Calculations on monoclinic Ag(C4H4N2)(NO2) (No. 15) with r2SCAN+rVV10 yield a B/G ratio of 3.75, a compressional wave velocity of 3.40 km/s, a S-wave velocity V_S of 1.51 km/s, an average acoustic velocity of 1.70 km/s, a Debye temp. of 234 K and a minimum lattice thermal conductivity of 0.76 W m⁻¹ K⁻¹.
Calculations on Sr3Mn2N4 (Pnna) with r2SCAN yield a B/G ratio of 2.00, a compressional wave velocity of 5.39 km/s, a S-wave velocity V_S of 2.95 km/s, an average acoustic velocity of 3.29 km/s, a Debye temp. of 392 K and a minimum lattice thermal conductivity of 1.0 W m⁻¹ K⁻¹.
Calculations on tetragonal Y-Ti-Ga compound YTi2Ga2 (No. 139) with r2SCAN (remark: metallic, and in good metals electrons carry most of the heat) yield a B/G ratio of 2.06, a compressional wave velocity of 5.27 km/s, a S-wave velocity V_S of 2.86 km/s, an average acoustic velocity of 3.19 km/s, a Debye temp. of 352 K and a minimum lattice thermal conductivity of 0.84 W m⁻¹ K⁻¹.
Calculations on tetragonal yttrium palladium germanide (YPd7Ge2) (No. 139) with r2SCAN (remark: metallic, and in good metals electrons carry most of the heat) yield a B/G ratio of 3.14, a compressional wave velocity of 4.65 km/s, a S-wave velocity V_S of 2.20 km/s, an average acoustic velocity of 2.47 km/s, a Debye temp. of 288 K and a minimum lattice thermal conductivity of 0.77 W m⁻¹ K⁻¹.
With r2SCAN, we obtain for orthorhombic scandium nickel carbide (Sc4Ni2C5) (No. 25) (remark: metallic, and in good metals electrons carry most of the heat) a B/G ratio of 1.53, a compressional wave velocity of 8.21 km/s, a S-wave velocity V_S of 4.85 km/s, an average acoustic velocity of 5.38 km/s, a Debye temp. of 703 K and a minimum lattice thermal conductivity of 1.9 W m⁻¹ K⁻¹.
Calculations on trigonal Zr-Co-Ga compound ZrCo3Ga2 (No. 164) with r2SCAN (remark: metallic, and in good metals electrons carry most of the heat) yield a B/G ratio of 1.93, a compressional wave velocity of 5.56 km/s, a S-wave velocity V_S of 3.08 km/s, an average acoustic velocity of 3.43 km/s, a Debye temp. of 431 K and a minimum lattice thermal conductivity of 1.2 W m⁻¹ K⁻¹.
Calculations on monoclinic Sn2SeS3 (No. 6) with r2SCAN+rVV10 yield a B/G ratio of 1.58, a compressional wave velocity of 3.64 km/s, a S-wave velocity V_S of 2.13 km/s, an average acoustic velocity of 2.37 km/s, a Debye temp. of 244 K and a minimum lattice thermal conductivity of 0.53 W m⁻¹ K⁻¹.
With r2SCAN, we obtain for tetragonal Rh-Zn-Al-Sn compound Rh4Zn2AlSn (No. 123) (remark: metallic, and in good metals electrons carry most of the heat) a B/G ratio of 2.09, a compressional wave velocity of 5.68 km/s, a S-wave velocity V_S of 3.07 km/s, an average acoustic velocity of 3.42 km/s, a Debye temp. of 422 K and a minimum lattice thermal conductivity of 1.1 W m⁻¹ K⁻¹.
With r2SCAN, we obtain for BiCuMo2O8 (P1) a B/G ratio of 2.04, a compressional wave velocity of 4.76 km/s, a S-wave velocity V_S of 2.59 km/s, an average acoustic velocity of 2.89 km/s, a Debye temp. of 365 K and a minimum lattice thermal conductivity of 0.99 W m⁻¹ K⁻¹.
With r2SCAN+rVV10, we obtain for triclinic C18H32O22Y2 (No. 2) a B/G ratio of 2.41, a compressional wave velocity of 4.66 km/s, a S-wave velocity V_S of 2.41 km/s, an average acoustic velocity of 2.70 km/s, a Debye temp. of 378 K and a minimum lattice thermal conductivity of 1.2 W m⁻¹ K⁻¹.
With r2SCAN+U+rVV10, we obtain for triclinic Ni(PF6)2 (No. 2) a B/G ratio of 1.45, a compressional wave velocity of 4.10 km/s, a S-wave velocity V_S of 2.46 km/s, an average acoustic velocity of 2.72 km/s, a Debye temp. of 367 K and a minimum lattice thermal conductivity of 1.0 W m⁻¹ K⁻¹.
Calculations on orthorhombic W-Ru-Al compound WRu6Al5 (No. 65) with r2SCAN (remark: metallic, and in good metals electrons carry most of the heat) yield a B/G ratio of 1.88, a compressional wave velocity of 6.60 km/s, a S-wave velocity V_S of 3.68 km/s, an average acoustic velocity of 4.10 km/s, a Debye temp. of 512 K and a minimum lattice thermal conductivity of 1.4 W m⁻¹ K⁻¹.
Calculations on Cs2PoBr6 (Fm-3m) with r2SCAN+rVV10 yield a B/G ratio of 1.82, a compressional wave velocity of 2.34 km/s, a S-wave velocity V_S of 1.32 km/s, an average acoustic velocity of 1.47 km/s, a Debye temp. of 132 K and a minimum lattice thermal conductivity of 0.25 W m⁻¹ K⁻¹.
With r2SCAN, we obtain for orthorhombic indium tin sulfide (InSn2S4) (No. 65) (remark: metallic, and in good metals electrons carry most of the heat) a B/G ratio of 1.98, a compressional wave velocity of 4.35 km/s, a S-wave velocity V_S of 2.39 km/s, an average acoustic velocity of 2.67 km/s, a Debye temp. of 274 K and a minimum lattice thermal conductivity of 0.61 W m⁻¹ K⁻¹.
Calculations on rhombohedral NiCo2AsO6 (No. 146) with r2SCAN+U yield a B/G ratio of 2.11, a compressional wave velocity of 7.42 km/s, a S-wave velocity V_S of 4.00 km/s, an average acoustic velocity of 4.46 km/s, a Debye temp. of 627 K and a minimum lattice thermal conductivity of 1.9 W m⁻¹ K⁻¹.
Calculations on Ga7Al3 (C2/m) with r2SCAN (remark: metallic, and in good metals electrons carry most of the heat) yield a B/G ratio of 7.75, a compressional wave velocity of 3.72 km/s, a S-wave velocity V_S of 1.24 km/s, an average acoustic velocity of 1.41 km/s, a Debye temp. of 163 K and a minimum lattice thermal conductivity of 0.52 W m⁻¹ K⁻¹.